Crystal; Symmetry; Theory; Remark; Incompressibility [GPa]
Au1 Ba1 P1 Sr1; F4̄3m; DFT (r2SCAN); -; 45
Nb6 Ni1 Pt1; Pm3̄; PET-OMat-S (machine-learned potential); -; 185
Hf2Zr2O; P-3m1; hybrid DFT (HSE06); doubtful: the cell is unstable against strain in DFT; 131
Ca2 I1 P1; R3m; PET-OMAD-S (machine-learned potential); -; 33
Al3 Cu1 Ni2; Cmmm; hybrid DFT (HSE06); -; 154
ordered Ge₀.₁Si₀.₉; R3m; GFN1-xTB (tight binding); -; 83
Pb2 Pt3 Si1 Ti3; P3m1; DFT (PBEsol); -; 146
Y2NiAg; Amm2; PET-OMat-S (machine-learned potential); -; 70